DFT results

tetragonal Cd1 Cl2 I2 Rb2 (I4/mmm, no. 139) by PET-MAD-S 1.6 (machine-learned potential) => ΔH_f -1.70 eV atom⁻¹
NbS2 (P-3m1), sheet, 1 layer by vdW-DF => density of states within about 0.2 eV of the Fermi energy 0.690 states/eV per atom
monoclinic Ge1 Si4 (Cm, no. 8) by PBE => cell volume per atom 21.1 Å^3/atom
tetragonal Ag1 Al2 Cu2 Ni1 (P4mm, no. 99), (110) surface plane, 6.4 Å film by AM05 (remark: doubtful: it includes the strain energy of another functional's geometry) => specific surface energy 1.55 J/m2
TiCoNi2Al2 (Amm2) by PBEsol => cell volume per atom 12.1 Å^3/atom
GeSi7 (P-43m), P substituting for Si (next to 1 Ge and 3 Si), 1 in 28 by PBEsol => cell length a 5.454 angstrom, average distance from the impurity site to the 4 nearest atoms 2.353 angstrom, relative change in volume per atom -0.778 %
tetragonal In1 N3 Sc1 Y1 (I4mm, no. 107), (110) surface plane, 9.4 Å film by HSE06 => computed E_g (direct) 1.801 eV
tetragonal Cu2 F1 N1 (P-4m2, no. 115), neutral vacancy on the nitrogen sublattice (V_N), 32-atom cell by PBE => average outward displacement of the defect's nearest neighbors -0.208 angstrom, largest displacement of a host atom 0.554 angstrom
epsilon-Au3In by PBE+D3(BJ) (remark: doubtful: it includes the strain energy of another functional's geometry) => ΔH_f -0.12 eV atom⁻¹
trigonal S3 Se1 Sn2 (P3m1, no. 156), nitrogen substituting for sulfur (N_S) (site 6 of 6), 1 in 18 by PBE0 => computed HOMO-LUMO energy gap ΔE_HL 1.815 eV, maximum site-projected spin moment 0.602 μ_B
tetragonal Cd1 Cu2 S4 Ti1 (I-42m, no. 121), (100) surface plane, 13.6 Å film by PBE => computed E_g (direct) 0.733 eV
trigonal B1 Li1 Se2 (P3m1, no. 156), (11-20) surface plane, 8.8 Å film by LDA => ionisation energy 4.63 eV